Calculated properties

When a free-standing (011) film of 12 cation layers cut from polar orthorhombic (Pca21) ZrO2 (polar axis c, with 1 × (OH⁻ added on the positive face and H⁺ added on the negative face) per 38 Å² cell) is calculated with one-shot HSE06 on r2SCAN+rVV10 orbitals and geometries (remark: not checked against measurements; the bare film is only metastable), the energy change from the bare film (per pair of charges put on the faces, taking up H2O, negative if favorable) is -3.416 eV.
When a free-standing (011) film of 8 cation layers cut from polar orthorhombic (Pca21) Hf0.5Zr0.5O2 (polar axis c, Hf and Zr in alternate planes, with 1 × (O added as a peroxide) on each face per 37 Å² cell, faces named by its polarization as cut) is calculated with r2SCAN+rVV10 (remark: not checked against measurements; the film left that phase as it relaxed, and what it became depends on the search; the bare film is only metastable), the energy change from the bare film (per O added as a peroxide, taking up O2, negative if favorable) is -0.811 eV.
We ran LDA on r2SCAN+rVV10 geometries on an unsupported 4-cation-layer (011) slab cleaved from ferroelectric o-HfO2 (Pca21) (polarization along c, per 37 Å² cell: 3 H2O on each side, 1 H⁺ removed from the positive side and added to the negative side) (remark: not checked against measurements; the bare film is only metastable) and found that its energy change from the bare film (per cell, taking up H2O, negative if favorable) is -11.693 eV.